First-principles data

* Y3Si5ON9 in Pbcm, wavelength: 248, thickness: 2000, diameter: 50, bias: 3, gap: HSE06, bands: semilocal: a photodiode's simulation (drift-diffusion, with HSE06's gap and AMSET on r2SCAN's bands) photodetector bandwidth 1.51 GHz, QE at 248 nm 100 %, bandwidth-efficiency product 1.51 GHz, J_sat 168.2 A/cm²
* BaAlBO4 in R3, wavelength: 430, thickness: 400, diameter: 20, bias: 0.8, gap: HSE06, bands: semilocal: a photodiode's simulation (drift-diffusion, with HSE06's gap and AMSET on r2SCAN's bands) (remark: for evenly absorbed light, since the calculation absorbs none) photodetector bandwidth 5.34 GHz, J_sat 3772.9 A/cm²
* SrGeO3 in P-1: a photodiode's simulation (drift-diffusion, with HSE06's gap and AMSET on r2SCAN's bands) photodetector bandwidth 2.52 GHz, bandwidth-efficiency product 2.52 GHz, J_sat 152.7 A/cm², QE at 193 nm 100 %
* PbS3 in P21/m, wavelength: 400, thickness: 2500, diameter: 30, bias: 5, gap: HSE06, bands: semilocal: a photodiode's simulation (drift-diffusion, with HSE06's gap and AMSET on r2SCAN's bands) photodetector bandwidth 0.70 GHz, QE at 400 nm 100 %, bandwidth-efficiency product 0.70 GHz, J_sat 97.5 A/cm²